Calculated properties

Within DFT-r2SCAN, the (221) surface plane of Ta₆IrAu in Pm3̄ is found to have a work function Φ of 3.99 eV.
Within DFT-r2SCAN, the (10-12) surface of Hf4VC3P2 in P-3m1 is found to have a work function Φ of 4.06 eV.
The (130) surface plane of La₄Mn₃AlSi₄B₁₂ in C222 was studied in DFT-r2SCAN, where its work function Φ equals 3.79 eV.
The (0001) surface plane of SnSb₄Se₄ in P3̄m1 was studied in r2SCAN+rVV10, where its work function Φ equals 3.75 eV.
The (210) surface plane of MnZn₂ in Fd3̄m was studied in DFT-r2SCAN, where its work function Φ equals 4.21 eV.
The (110) surface plane of MgFeIr₂ in Fm3̄m was studied in DFT-r2SCAN, where its work function Φ equals 4.56 eV.
Within DFT-r2SCAN, the (201) surface plane of MoMn₂Co₃B₃ in Pmma is found to have a work function Φ of 4.34 eV.
The (011̄3) surface plane of MgZr₂CN₂ in P3̄m1 was studied in DFT-r2SCAN, where its work function Φ equals 3.12 eV.
The (130) surface plane of KRu₄O₈ in I4/m was studied in DFT-r2SCAN, where its work function Φ equals 5.11 eV.
Within DFT-r2SCAN, the (101̄1) surface plane of Sc₃Ru₄Zn₅ in P3̄m1 is found to have a work function Φ of 3.72 eV.
The (011̄2) surface plane of CeY₂Fe₉ in R3̄m was studied in DFT-r2SCAN, where its work function Φ equals 3.43 eV.
Within DFT-r2SCAN, the (101̄0) surface plane of Mn₆Si₂B in P6̄2m is found to have a work function Φ of 4.14 eV.
Within DFT-r2SCAN, the (121) surface of WCoBe in Imma is found to have a work function Φ of 4.66 eV.
The (101) surface plane of TaCoAs₂ in Pnma (no spin) was studied in DFT-PBEsol, where its work function Φ equals 4.38 eV.
The (202̄1) surface plane of ReB2-type MnB₂ was studied in DFT-r2SCAN, where its work function Φ equals 4.40 eV. In experiments on MnB2 (P6/mmm), the work function is 4.14 eV (thermionic constant term, thermionic emission).
The (100) surface plane of TmFeRh₂ in Fm3̄m was studied in DFT-r2SCAN, where its work function Φ equals 3.81 eV.
Within DFT-r2SCAN, the (105) surface of Y7Mg2H10 in I4/mmm is found to have a work function Φ of 3.15 eV.
The (112̄3) surface plane of Ca₂MnAl₃ in R3̄m was studied in DFT-r2SCAN, where its work function Φ equals 3.44 eV.
The (103) surface plane of Rh₂BeAl in P4/mmm was studied in DFT-r2SCAN, where its work function Φ equals 4.56 eV.
Within DFT-r2SCAN, the (100) surface plane of C1b MnNiSb is found to have a work function Φ of 4.08 eV.
Within DFT-r2SCAN, the (110) surface plane of MnCo₃ in Fm3̄m is found to have a work function Φ of 4.90 eV.
Within DFT-r2SCAN, the (213) surface plane of FePd₂Au in I4/mmm is found to have a work function Φ of 4.60 eV.
The (110) surface plane of Fe₂MnAl in I4/mmm was studied in DFT-r2SCAN, where its work function Φ equals 4.26 eV.
Within DFT-r2SCAN, the (310) surface of Mn4Pd in I4/m is found to have a work function Φ of 4.27 eV.